DFT results

formula; symmetry; method; permittivity at 633 nm (ε1); permittivity at 633 nm (ε2)
Ca₂Cu₃Zn₄Al; P4̄m2, #115; r²SCAN; -20; 12
Sr₂SnSi₂; Cmmm, #65; r²SCAN; -0.88; 13
Cs₂Gd₂Bi₂S; I4/mmm, #139; r²SCAN+rVV10; 8.4; 5.2
Ti2RhIn; P4/mmm; r²SCAN; 1.9; 24